Crystal; Symmetry; Functional; Remark; Result
NiPd2F6; No. 61; r²SCAN+U; -; "largest atomic moment 1.73 μB; magnetisation 0.00 T; lead of parallel spins over the best other order -56 meV per magnetic atom"
CuCo2FeO5; No. 4; r²SCAN+U; the magnetic order is undecided; "largest atomic moment 3.95 μB; magnetisation 0.29 T; lead of parallel spins over the best other order -83 meV per magnetic atom"
ZrTiGe2N5; No. 63; r2SCAN; the magnetic order is undecided; "largest atomic moment 0.45 μB; magnetisation 0.10 T; size of the spin polarisation at Fermi level 45 %; lead of parallel spins over the best other order 0.0 meV per magnetic atom"
Mn2GaSb; No. 129; r2SCAN; -; "largest atomic moment 3.90 μB; magnetisation 0.00 T; size of the spin polarisation at Fermi level 0.00 %; lead of parallel spins over the best other order -49 meV per magnetic atom"